DFT results

1. GaCd<sub>2</sub>LiSe<sub>3</sub>S [Cc, No. 9]: AM05 (remark: doubtful: it includes the strain energy of another functional's geometry) energy measured from that of the Cm ordering with an unlike-pair fraction of 67% 38.55 meV atom⁻¹
2. GaHg<sub>2</sub>CuSe<sub>3</sub>S [Cc, No. 9]: r2SCAN energy measured from that of the Cm ordering with an unlike-pair fraction of 67% -2.507 meV atom⁻¹
3. ZnCu<sub>2</sub>SiSSe<sub>3</sub> [P1, No. 1]: HSE06 energy measured from that of the Cm ordering with an unlike-pair fraction of 67% -8.241 meV atom⁻¹